1. MoSi2 (molybdenum silicide) (I4/mmm), C11b-type, [100] tensile test with a constant 2 GPa hydrostatic tensile preload, lateral and shear stresses relaxed, stress and strain zeroed at the preload: DFT (r2SCAN) spacing of the Si-Si neighbours stretched most by the load at 12.5% strain in tension 2.742 Å
2. gaseous RuF(CO)4, name: tetracarbonylfluororuthenium: ωB97M-V without VV10//ωB97X-D3(BJ) molecular dipole moment 2.99 D
3. vacuum-separated HfO2 (001) slab containing 6 cation planes and constructed from the non-centrosymmetric orthorhombic structure (space group Pca2_1), polar axis along c, 1×2 supercell (52 Å²) with 2 OH⁻ adsorbed on the positive surface and 2 H⁺ on the negative, 1 Si substituting for Hf in the negative surface's outermost cation layer: r2SCAN on r2SCAN+rVV10 geometries (remark: not checked against measurements; includes a lasting rearrangement of the host; sensitive to the arrangement of H) change in vacuum-level offset upon doping (positive-polarization face minus negative-polarization face) -1.49 eV
4. gas-phase reaction Al(CH3CH(CH3)O)(CH3)2 + SiH3NHSiH3 → Al(CH3CH(CH3)O)(N(SiH3)2)(CH3) + CH4, second reactant: a molecular model of an imide bridge; surface modeled: silicon nitride: transition-state theory with Eckart tunneling on PW6B95-D3(BJ)//ωB97X-D3(BJ) (remark: not checked against measurements) log10 of the high-pressure-limit rate constant (cm³ molecule⁻¹ s⁻¹) at 100 °C -19.0, log10 of the high-pressure-limit rate constant (cm³ molecule⁻¹ s⁻¹) at 200 °C -18.5, log10 of the high-pressure-limit rate constant (cm³ molecule⁻¹ s⁻¹) at 300 °C -18.2, log10 of the high-pressure-limit rate constant (cm³ molecule⁻¹ s⁻¹) at 400 °C -17.9
5. amorphous InGaZnO4 generated with a cooling rate of 270 K/ps, Ga atom (bonded to 4 O at 1.83 to 1.88 Å), sample 3, generated by quenching, no defect introduced: HSE06 on r2SCAN geometries (remark: such values missed their lab check; a learned potential made the glass) gallium-71 quadrupolar coupling C_Q 14.6 MHz
6. β-Si3N4(0001) substrate with reactive-site densities of 6.0 NH2/nm² and 6.0 NH/nm², reaction N-SiH(NMe2)2* + NH3 → N-SiH(NH2)(NMe2)* + HNMe2 (co-reactant's ligand exchange; following N-H* + SiH(NMe2)3 → N-SiH(NMe2)2* + HNMe2; the grafted Si is bonded to one NH of the surface), A = 1.50 nm² per surface cell: r2SCAN+rVV10 (remark: this method missed its lab check on barriers) E_a (relative to the adsorbed state) 1.63 eV, TS energy vs. separated reactants 1.23 eV, reverse barrier from the adsorbed products 1.45 eV
7. H at an interstitial site in a-Ga2O3, site mean: DD-PBE0 + transition-state theory with r2SCAN prefactors (remark: a learned potential made the glass; not checked against measurements; in r2SCAN it would probably ionise first at some sites) log10 hopping rate [s⁻¹], easiest (lowest-E_a) H hop among metals, charge -1, 100 °C 1.0, log10 hopping rate [s⁻¹], easiest (lowest-E_a) H hop among metals, charge -1, 250 °C 4.5, log10 hopping rate [s⁻¹], easiest (lowest-E_a) H hop among metals, charge -1, 400 °C 6.4
8. gaseous thd, name: the neutral radical of the 2,2,6,6-tetramethyl-3,5-heptanedionato ligand: r2SCAN-D4//ωB97X-D3(BJ) (remark: not checked against measurements) ionization energy without geometry relaxation 8.46 eV, adiabatic ionization potential with rearrangement of the cation 6.07 eV, electron affinity (vertical) 2.28 eV, vertical detachment energy of the anion 3.10 eV
9. bare (100)-oriented silicon surface with asymmetric dimers in a primitive (2×2) pattern, F atom (bonded to Si of the surface; one of 2 alike) of reacted octafluorocyclobutane (split into C4F6 (with no bond to the surface) and 2 × F (on Si)), surface coverage 0.85 nm⁻²: HSE06 ΔSCF on r2SCAN+rVV10 geometries (remark: its lab check passed, but had no case like this; other products may be lower) fluorine 1s ionisation energy referred to the adsorbate-free surface's vacuum level after calibration against a single measured line 690.32 eV
10. rutile GeO2 (P42/mnm), As on Ge's site, charge +1, no free-carrier scattering, 1e20 defects/cm³: r2SCAN + T-matrix and Boltzmann transport (remark: this method missed its lab check on dopants that give free carriers; the change in the bonds probably reaches beyond the atoms calculated) average phonon-defect relaxation rate 1/τ at 1.5 THz, mass mismatch only 0.00016 ns⁻¹, average phonon-defect relaxation rate 1/τ at 2 THz, mass mismatch only 0.00053 ns⁻¹, average phonon-defect relaxation rate 1/τ at 3 THz, mass mismatch only 0.0033 ns⁻¹, average phonon-defect relaxation rate 1/τ at 4 THz, mass mismatch only 0.018 ns⁻¹, average phonon-defect relaxation rate 1/τ at 6 THz, mass mismatch only 0.17 ns⁻¹, average phonon-defect relaxation rate 1/τ at 8 THz, mass mismatch only 0.12 ns⁻¹
11. gaseous ZnCpEt, name: (cyclopentadienyl)(ethyl)zinc: binary-encounter-Bethe (BEB) theory on Hartree-Fock orbitals with an ωB97M-V threshold (remark: not checked against measurements) total ionisation cross section σ_ion for 10 eV electrons 0.584 Å², total ionisation cross section σ_ion for 12 eV electrons 1.62 Å², total ionisation cross section σ_ion for 15 eV electrons 3.31 Å², total ionisation cross section σ_ion for 20 eV electrons 7.21 Å², total ionisation cross section σ_ion for 30 eV electrons 12.9 Å², total ionisation cross section σ_ion for 50 eV electrons 17.8 Å²
12. a stack of amorphous Ta2O5 between TiN(001) electrodes with 5.2 more O per nm²: LAK (remark: one small model of the interface) areal density of electrons transferred to the electrode (Bader) -5.57 per nm²
13. an adlayer of CO on Si/Ti-terminated C54-TiSi2(131) (axes a < b < c), 1.11 nm² cell: r2SCAN+rVV10//rev-vdW-DF2 (remark: not checked against measurements; the surface itself rearranges; a forced packing, past saturation) mean energy of adsorption per adsorbed species at 14.5 nm⁻² (more negative = stronger binding, zero = unbound) -0.76 eV
14. monoclinic (P21/c) Hf0.5Zr0.5O2 with Lu on 18.8% of the cation sites and compensating vacancies on 4.69% of the O sites, stress-free, one quasi-random Hf13Zr13Lu6O61 cell: r2SCAN+rVV10 (remark: the monoclinic phase is strongly distorted) β 98.5 °, cell volume per cation 35.24 Å³
15. 4H polytype of SiC (P6₃mc) with bismuth substituted for 6.25% of its silicon atoms (3.0×10²¹ dopants per cm³), neutral dopants periodically arranged on quasi-cubic sites (4 C neighbors, symmetry 3m), undoped lattice constants from r2SCAN, SOC omitted: HSE06 on r2SCAN geometries (remark: not checked against measurements; another form is close in energy, and other methods may prefer it; one dopant per cell can't show mixed charge states) number of conduction electrons per impurity atom 1
16. α-quartz SiO2 (P3_221), F(i)–As(Si) pair, charge-state-specific ground-state geometry: hybrid DFT (HSE06) (remark: the supercell may bias an open shell's anisotropy; a charge isn't stable at this strain; not checked against measurements) strain-induced shift in formation energy under +2% in-plane biaxial strain on (001), q = +1, E_F = E_VBM 13 meV
17. Sn in place of one Si atom in the top plane of the Si-terminated MnP-type RhSi(011) surface, axis convention b < a < c: rev-vdW-DF2 (remark: this method missed its lab check on pure metals) impurity formation energy E_form for Sn in place of Si, relative to the elemental solids α-Sn and Si 0.18 eV, solute segregation energy (zero at the corresponding site 4.2 Å deep, negative where this site is more stable) -1.35 eV
18. gaseous SnH2(C2H4), name: (ethylene)dihydridotin: ωB97M-V without VV10//ωB97X-D3(BJ) molecular dipole moment 2.18 D
19. GaAs (gallium arsenide) (F-43m), substitutional Fe on the Ga site at the (111) extrinsic stacking fault, q = 0: r2SCAN (VASP) QTAIM charge of Fe in the site adjacent to the fault plane 0.8 e, closest iron–arsenic contact at the position nearest the plane of the fault 2.426 Å, distance of the Fe atom from its nominal position when occupying the site nearest the fault plane 0.01 Å, Q_Bader(Fe), far from the fault 0.8 e, shortest Fe–As bond length far from the fault 2.426 Å, off-center displacement of Fe far from the fault 0.01 Å
20. molybdenum solute at the Σ11[1-10](113) symmetrical tilt grain boundary in face-centered cubic rhodium, solute coverage of one atom per 0.84 nm²: DFT (PBEsol) (remark: only its sign in r2SCAN was checked against measurements) Rice-Wang change in work of separation per solute atom, solute left in its as-cleaved position (negative if embrittling) 0.11 eV
21. polar Pca2₁ HfO2 containing Sm on 6.25% of cation sites together with compensating O-site vacancies on 1.56% of O sites, no applied stress, random alloy modelled by one Hf30Sm2O63 SQS, single-domain, axis convention: 1 the longest axis, 3 parallel to P on the fluorite-referenced branch: DFT (PBEsol) (remark: not checked against measurements) piezoelectric coefficient d33 -2.4 pm/V, piezoelectric coefficient d31 -2.3 pm/V, piezoelectric coefficient d32 -2.1 pm/V, piezoelectric coefficient d15 -2.8 pm/V, piezoelectric coefficient d24 7.6 pm/V, effective piezoelectric coefficient d33,f of a clamped film along c -3.79 pm/V
22. SiON wet-etch step in which H3PO4 cleaves the Si-N bond of the model cluster Si(OSiH3)2(OH)-NHSiH3 in water, with 3 extra explicit water molecules and 1 M etchant, via an associative route: r2SCAN-D4/SMD//B3LYP-D4 (remark: this method missed its lab check; the change with temperature is unreliable; ωB97M-V's Si-N barriers are far below those from measured etch rates) per-bond log10 TST rate (rate in s⁻¹) for 1 M etchant at T = 80 °C 5.5, per-bond log10 TST rate (rate in s⁻¹) for 1 M etchant at T = 160 °C 4.9
23. interstitial N at the Σ3 (111)[1-10] symmetric tilt grain boundary in fluorite NiSi2, solute coverage of one atom per 0.88 nm²: DFT (PBEsol) (remark: not checked against measurements) Rice-Wang ΔW_sep per solute, most favorable free-surface site on either side of the fracture (< 0 embrittling) 0.22 eV
24. fluorinated ZnO(10-10) in the wurtzite structure, 11.9×10¹⁴ F/cm², ligand transfer F* + TiCl4 → Cl* + TiFCl3, which hands Cl to a top Zn atom (originally bonded to 4 F and 1 O), surface area of 1.34 nm² per cell: r2SCAN+rVV10 (remark: this method missed its lab check on barriers; a higher saddle may lie on the way; a ligand has nearly transferred in the adsorbed state; a lower path may exist; the barrier may be largely the molecule's release from another site; the saddle covers only part of the step; the surface is metastable, as it has a lower form) activation energy E_a, referenced to the adsorbed state 0.96 eV